According to DFT-r2SCAN, hexagonal CsPrS2 (space group P63/mmc, No. 194) (temperature: 300, carriers: electrons, doping: 19) has a mobility of electrons at 300 K by AMSET along the second-best axis of 24 cm²/(V s), a share of polar phonons in the pure crystal's scattering of electrons at 300 K of 98 %, a rate at which polar phonons scatter electrons in the pure crystal at 300 K of 144.7 per ps, a mobility with 10¹⁹ electrons per cm³ at 300 K by AMSET of 46 cm²/(V s), a conductivity with 10¹⁹ electrons per cm³ at 300 K by AMSET of 74 S/cm and a peak power factor with electrons at 300 K by AMSET along the best axis of 21.2 μW/(cm K²).